First-principles data

unpassivated a-HfO₂ slab without adsorbates, reaction Ru(PhEt)(Et-chd) → Ru(PhEt)* + Et-chd (Ru(PhEt)(Et-chd) = (1-ethyl-1,4-cyclohexadiene)(ethylbenzene)ruthenium), in-plane cell area 1.19 nm² | optB88-vdW//r2SCAN+rVV10 (remark: not checked against measurements; one patch of a glass that a learned potential made) | reaction energy to the adsorbed products, relative to the separated reactants: -1.54 eV | overall energy change of reaction from isolated reactants to isolated products: -0.48 eV | desorption energy of the gaseous by-product: 1.07 eV
clean (100) surface of TiN, reaction Ru(tmm)(CO)3 → Ru(tmm)(CO)2* + CO* (Ru(tmm)(CO)3 = tricarbonyl(trimethylenemethane)ruthenium) at a full inhibitor layer of 1,3-dimethylimidazol-2-ylidene (bound by IMe → C5H7N2* + ½ H2; 3.4 per nm²), less one molecule per cell,, 10 Pa gas pressure, 1.78 nm² cell | transition-state theory on r2SCAN+rVV10 (remark: not checked against measurements; a higher saddle may lie on the way; an unconfirmed saddle; its electronic state is in doubt; the product can fall back, so it assumes a further step that takes 1 s; with estimated vibrations) | log10 of the net rate per site in s⁻¹ at 150 °C, ignoring competing reactions: -11.6 | log10 of the net rate per site in s⁻¹ at 250 °C, ignoring competing reactions: -12.0 | log10 of the net rate per site in s⁻¹ at 350 °C, ignoring competing reactions: -12.2